DFT results

formula; symmetry; case; method; remark; result
cubic KBaTiNbO6; F-43m, no. 216; -; DFT-r2SCAN; doubtful; hole eff. mass (directional harmonic avg.) 1.363 m0
luzonite Ga0.75Al0.25As; P-43m, no. 215; (001) biaxial strain, ε = -1.2%; RPBE+D4; -; "hole eff. mass (directional harmonic avg.) 0.154 m0; strain energy 2.274 meV atom⁻¹; average in-plane normal stress (+ tensile, − compressive) -1.381 GPa"